{"formula": "Hf on Si's site near the interface of Hf0.5Zr0.5O2/SiO2 on Si(001)", "case": "in amorphous Hf0.5Zr0.5O2, 0.1 Å from the first SiO2/Hf0.5Zr0.5O2 interface (interface 2), site coordinated by 4 O", "xc": "HSE06", "remark": "one site in one model; shallow levels aren't counted", "charge state stable for all Fermi levels in the Si band gap [e]": 0.00}
{"formula": "near-interface N vacancy with incorporated F in the Si3N4/Si(001) stack", "case": "depth in a-Si3N4 = 3.7 Å, relative to interface 1", "xc": "TASK", "remark": "one site in one model; shallow levels aren't counted", "charge state stable for all Fermi levels in the Si band gap [e]": 0.00}
{"formula": "Si on Al's site near the interface of Al2O3 on Si(001)", "case": "7.1 Å into the amorphous Al2O3 from interface 2, the lower (001) face of Si against Al2O3, at a site bonded to 5 O", "xc": "TASK", "remark": "one site in one model; shallow levels aren't counted; includes a wider rearrangement of the stack", "charge state stable for all Fermi levels in the Si band gap [e]": 1}
{"formula": "O vacancy near the interface of HfO2/SiO2 on Si(001) (model 2)", "case": "0.0 Å beneath the top (001) surface of Si in contact with SiO2, interface 1", "xc": "TASK", "remark": "one site in one model; shallow levels aren't counted", "charge state stable for all Fermi levels in the Si band gap [e]": 0.00}
{"formula": "interstitial O near the interface of Si2N2O on Si(001)", "case": "0.3 Å into the Si from interface 2, bonded to 2 Si at charge 0, bonded to 2 Si at charge -2", "xc": "TASK", "remark": "one site in one model; shallow levels aren't counted", "charge state stable for all Fermi levels in the Si band gap [e]": 0.00}
{"formula": "O dangling bond (backed by one Si) with added F near the interface of SiO2 on Si(001) (model 3)", "case": "depth in a-SiO2 = 5.4 Å, relative to interface 1", "xc": "r2SCAN", "remark": "one site in one model; shallow levels aren't counted; a lower structure may be missing; the passivant doesn't stay bonded at the defect; the defect moves or rebonds away from this site", "charge state stable for all Fermi levels in the Si band gap [e]": -1}
{"formula": "nitrogen substituting for silicon with added hydrogen close to the interface between Si4O5N2 and Si(001)", "case": "in the silicon, 2.1 Å away from interface 1", "xc": "r2SCAN", "remark": "one site in one model; shallow levels aren't counted; the passivant doesn't stay bonded at the defect; includes a wider rearrangement of the stack", "charge state stable for all Fermi levels in the Si band gap [e]": 0.00}
{"formula": "interstitial O near the interface of HfO2 on Si(001)", "case": "0.5 Å into the Si from interface 2, the lower (001) face of Si against HfO2, bonded to 2 Si at charge 0", "xc": "r2SCAN", "remark": "one site in one model; shallow levels aren't counted", "charge state stable for all Fermi levels in the Si band gap [e]": 0.00}